Calculated properties

## planar-constrained hexagonal h-AlN doped with Si on 6.25% of cation sites and charge-balanced by 2.08% cation vacancies, clamped to the wurtzite phase's (0001) plane at +1% biaxial strain, one quasi-random Al44Si3N48 cell
r2SCAN+rVV10 results
volume/cation: 18.44 Å3
lattice parameter ratio c/a: 1.395
average in-plane stress (positive = tensile, negative = compressive): -24.9 GPa

## La- and Cl-doped o-Hf0.5Zr0.5O2 (Pca2₁), La on 6.25% of cation sites and Cl on 3.12% of anion sites, stress-free, one quasi-random Hf15Zr15La2O62Cl2 cell, uniform polarization reversal through the tetragonal structure
r2SCAN+rVV10 results
remark: the tetragonal structure is distorted
V‡ per cation site: 35.72 Å3
theoretical energy band gap (at the transition state): 4.27 eV